Calculated properties

Task: estimate the GGA-PBEsol result for La4Ir6O19 (I23) (wavelength: 633, thickness: 10).
Answer: color coordinate b* -14, chroma C* 14, α_sol (flat surface) 73 %, T_vis (daylight, 10 nm thick film) 86 %, width of the photon-energy interval showing hyperbolic behaviour 0.00 eV and variation of reflectance R with polarisation at 633 nm 0 points

Q: What does r²SCAN give for MgAu3 (Pm-3m) (wavelength: 633, thickness: 10)?
A: The color coordinate b* is 9, the chroma C* is 11, the α_sol (flat surface) is 21 %, the T_vis (daylight, 10 nm thick film) is 42 %, the width of the photon-energy interval showing hyperbolic behaviour is 0.00 eV and the variation of reflectance R with polarisation at 633 nm is 0 points.